Simulation summary

DFT-r2SCAN run on Al2Cs2O10Si3 (#43) finished: cell volume per atom = 16.4 Å³/atom
VASP (PBEsol with hybrid band edges) run on SnO containing 10^17 K atoms/cm³, grown at 400 °C and anion richness 1 (0 = anion-poor, 1 = anion-rich) (remark: an upper limit) finished: common logarithm of the compensating charge per cubic centimetre = 12
r2SCAN+rVV10 run on lanthanum oxybromide (LaOBr) (#129), (001) surface plane finished: surface energy σ = 0.24 J m-2
Our DFT code (r2SCAN) run on SnS containing 10^18.68 Na atoms/cm³, grown at 340 °C and anion richness 1 (0 = anion-poor, 1 = anion-rich) finished: log₁₀(p/cm⁻³) = 19.60, supersaturation (μ − μ_sat) = -0.298 eV
DFT-r2SCAN run on HoPtIn (P-62m) finished: E_f = -1.14 eV/atom
VASP (PBEsol) run on GaSb containing 10^19.62 Be atoms/cm³, grown at 600 °C and anion richness 0.5 (0 = anion-poor, 1 = anion-rich) finished: log₁₀(p/cm⁻³) = 19.66, common logarithm of the compensating charge per cubic centimetre = 14.32, supersaturation (μ − μ_sat) = -0.312 eV
DFT-r2SCAN run on Ni6SnTe2 (#107) (remark: the magnetic order is undecided) finished: net spin moment = 0.02 μ_B/atom
r2SCAN+rVV10 run on HfRaS3 (100) (#221) (remark: may be polar) finished: surface energy σ = 0.74 J m-2
DFT-PBEsol run on ⅔ As + ⅓ H on Si(111) at +0.7% strain finished: energy of grafting = -0.260 eV per site
HSE06, with the vacuum from r2SCAN run on AlCr2O8Tl (001) (#12) finished: EA (HSE06) = 3.82 eV, HSE06 depth of the valence band maximum below the vacuum level = 7.33 eV
DFT-r2SCAN run on LiMoNaO4 (#159) finished: crystallographic density Dx = 3.28 g cm⁻³, decomposition energy ΔEd (compound minus competing phases) = 26 meV per atom, atomization energy per atom = 5.06 eV/atom
DFT-r2SCAN run on AlIr2Y2 (#15) finished: crystallographic density Dx = 9.61 g cm⁻³, decomposition energy ΔEd (compound minus competing phases) = 8 meV per atom, atomization energy per atom = 6.21 eV/atom, density of states at the Fermi energy = 0.60 per eV per atom